Simulation summary

* isolated slab with 8 metal-atom layers built from bulk ferroelectric Pca21 Hf$_{0.5}$Zr$_{0.5}$O$_{2}$ in the (101) orientation, polar axis c, Hf and Zr in alternate planes, with 3 × (O replaced by 2 F) on each face per 37 Å² cell: r²SCAN+rVV10 (remark: not checked against measurements) effective coordination number (ECN) in cation layer 1, counting from the positively polarised face 5.3, effective coordination number (ECN) in cation layer 2, counting from the positively polarised face 7.1, effective coordination number (ECN) in cation layer 3, counting from the positively polarised face 6.7, effective coordination number (ECN) in cation layer 4, counting from the positively polarised face 6.3, effective coordination number (ECN) in cation layer 5, counting from the positively polarised face 6.2, effective coordination number (ECN) in cation layer 6, counting from the positively polarised face 6.7
* free-standing HfO$_{2}$ slab (parent phase: monoclinic P21/c, orientation: (-111), cation layers: 5), with 5 H2O taken up on each face per 44 Å² cell: r²SCAN+rVV10 (remark: not checked against measurements) effective coordination number (ECN) in cation layer 1 from the surface, top and bottom averaged 6.7, effective coordination number (ECN) in cation layer 2 from the surface, top and bottom averaged 6.8, effective coordination number (ECN) in cation layer 3 from the surface, top and bottom averaged 6.8